Compound & Symmetry & Functional & Remark & Energy of mixing from CaZrO3 and CaZrS3 in the Pnma structure [meV/atom] \\
\hline
Zr$_4$Ca$_4$S$_{11}$O & #1 & GGA-PBEsol & doubtful: it includes the strain energy of another functional's geometry & 37.47 \\
Zr$_4$Ca$_4$S$_7$O$_5$ & #1 & GGA-PBE & doubtful: the cell and its end members may not have kept one structure & 99.06 \\